First-principles data

1. YbSc2ZrS6 (C2/m): r2SCAN+rVV10 formation energy from the elements -2.17 eV atom⁻¹
2. K3MoO5 (P4/nmm, tetragonal), (101) facet, on: anion: r2SCAN+U adsorption energy E_ads of CH3 on a surface anion -1.35 eV